- (101) surface of α-cristobalite SiO2 with 4.9 Q³ silanols per nm², reaction Sn-O-H* + Ti(OMe)4 → Sn-O-Ti(OMe)3* + MeOH (next cycle's ligand exchange; following O-H* + SnCl4 → O-SnCl3* + HCl and then O-SnCl3* + H2O → O-SnCl2(OH)* + HCl and then O-SnCl2(OH)* + H2O → O-SnCl(OH)2* + HCl and then O-SnCl(OH)2* + H2O → O-Sn(OH)3* + HCl; the grafted Sn is bonded to one O and one OH of the surface), simulation cell of area 1.63 nm²: r2SCAN+rVV10 (remark: not checked against measurements; the starting surface has a lower form) E_ads before reaction (negative = bound) -2.10 eV, energy of the separated products relative to the separated reactants for the best site identified -0.79 eV
- hydrogen-terminated silicon (111) with one Si-H bond per top-layer atom, etch step (*Si)3Si(OCH3) + HF(g) → (*Si)2SiF(OCH3) + *SiH (HF breaking the Si-Si back bond), in-plane cell area of 1.15 nm²: HSE06-D3(BJ)//r2SCAN+rVV10 with a ωB97M-V cluster correction (remark: not checked against measurements) E_ads of the reactant (negative if bound) -0.40 eV, reaction energy ΔE_r (product relative to isolated reactants) -0.57 eV
- amorphous Si3N4 with 4.3 NH2 and 4.3 NH per nm², etch step (*N)2(*NH)Si(OH) + H2O(g) → (*N)(*NH)Si(OH)2 + *NH (H2O breaking the Si-N back bond (to *N)), at the Si that starts bonded to O at 1.64, N at 1.71, N at 1.79 and N at 1.86 Å, whose 1.86 Å bond breaks, 1.16 nm² cell: RPBE//r2SCAN+rVV10 (remark: not checked against measurements; one patch of a glass that a learned potential made; one site of one small amorphous model; the surface is metastable, as it has a lower form) E_ads of the reactant (negative if bound) -0.36 eV
- otherwise unpassivated GaN(10-10) surface, reaction SiH2Cl2(g) + NH2* → NH(SiH2Cl)* + HCl(g) (exchange with a surface group; the two bonds swap partners) at a surface Ga atom, H bonded to a neighbouring N, A = 1.32 nm² per cell: ωB97M-V//r2SCAN+rVV10 (remark: not checked against measurements) reactant adsorption energy (negative if bound) -1.14 eV, reaction energy with both reactants and products at infinite separation -0.50 eV, energy of the adsorbed products relative to the separated reactants, before desorption -0.75 eV, desorption energy of the gaseous product 0.26 eV
- Ge(111), with one H on each top Ge atom, etch step (*Ge)3Ge(CH3) + HF(g) → (*Ge)2GeF(CH3) + *GeH (HF breaking the Ge-Ge back bond), 1.25 nm² cell: rev-vdW-DF2//r2SCAN+rVV10 (remark: not checked against measurements) reactant adsorption energy before reaction (negative means binding) -0.16 eV, ΔE from the separated reactants to the product 0.59 eV